We ran r²SCAN on the IrAl(111) surface [Pm-3m] (15.5 Å thick slab, stepped cleavage, 4.23 × 7.33 Å surface cell, Al atom 0.52 Å below the topmost atom) (remark: r2SCAN probably overstates the clean faces' magnetism) and found that its q_Bader is 1.86 e, its minimum Al-Ir distance is 2.527 Å and its atomic magnetic moment is 0.00 Bohr magnetons.
When the MoC(10-10) surface [P-6m2] (stepped WC-type slab (17.7 Å thick, 5.64 × 5.82 Å lateral cell), one of its two surfaces, the C atom nearest the surface) is calculated with r²SCAN, the Bader partial charge QB (min. of 2 distinct values) is -1.41 e, the Bader partial charge QB (max. of 2 distinct values) is -1.21 e, the nearest-neighbor C–Mo distance (smaller of 2 distinct values) is 2.087 Å and the d_min(C–Mo), higher of 2 distinct values is 2.138 Å.